Computed values

| crystal | symmetry | case | functional | mean in-plane stress, positive in tension [GPa] |
|---|---|---|---|---|
| B2 NiMn | Pm-3m | +1% biaxial strain in the (001) plane | DFT (r2SCAN) | 2.080 |